{"compound": "ordered NaTa0.5Nb0.5O3", "space_group": "P4/m, No. 83", "method": "DFT (PBEsol)", "remark": "doubtful: the cell and its end members may not have kept one structure", "energy of mixing from NaTaO3 and NaNbO3 in the P4/mbm structure [meV/atom]": 0.350}